formula, functional, remark, q_Hirshfeld(Ti) in the product [e], q_Hirshfeld(Ge) in the product [e]
the gas-phase insertion TiI4 + GeH2 → Ti(GeH2I)I3, ωB97X-D3(BJ), "a species has a lower, rearranged form", 0.17, 0.14